{"compound": "monoclinic BaMoO4", "space_group": "P21/m", "method": "r2SCAN", "orientationally averaged effective hole mass (harmonic average) [m0]": 3.079}